K<sub>2</sub>MnSn<sub>3</sub>O<sub>8</sub> (R3m) by r2SCAN+U => heat of formation -1.94 eV per atom
Mg<sub>2</sub>Pd<sub>4</sub>InSn (R-3m) by r2SCAN meta-GGA => unscreened Drude ħω_p 6.79 eV, minimum unscreened plasma energy over polarizations 6.12 eV, lowest bulk plasmon energy 11.97 eV, plasmonic quality factor −ε<sub>1</sub>/ε<sub>2</sub> at 633 nm 2.4, solar absorptance of an opaque sample 26 %, visible light transmittance of a 10 nm film 68 %